Computed values

Q: What does PBE+SOC give for Al3In [Pm-3m]?
A: The cell volume per atom is 19.2 Å3/atom.

Q: What does r2SCAN give for NbZrBa$_{2}$O$_{6}$ [P4/mmm, no. 123] (P4/mmm before relaxation)?
A: The cell volume per atom is 14.3 Å3/atom.